{"formula": "Cd3AsI2Cl", "sg": "Pm", "xc": "DFT-HSE06", "assured HSE06 conduction-band complexity factor": 1, "assured conduction-band density of states effective mass at the HSE06 level [m0]": 0.18, "minimum vertical separation between the two lowest conduction bands near the CBM (HSE06, up to 5 eV) [eV]": 1.01, "HSE06 max(⟨me*⟩, ⟨mh*⟩) [m0]": 0.475}
{"formula": "monoclinic Cd3SbBr2Cl", "sg": "Pm", "xc": "DFT-HSE06", "assured HSE06 conduction-band complexity factor": 1, "assured conduction-band density of states effective mass at the HSE06 level [m0]": 0.22, "minimum vertical separation between the two lowest conduction bands near the CBM (HSE06, up to 5 eV) [eV]": 0.77, "HSE06 max(⟨me*⟩, ⟨mh*⟩) [m0]": 0.357}